DFT results

Q: What does LDA (VWN) give for Sr6SnGeO2 in Imm2, #44 (remark: doubtful: it includes the strain energy of another functional's geometry)?
A: The energy of mixing from Sr3GeO and Sr3SnO in the Imma structure is 7.073 meV/atom.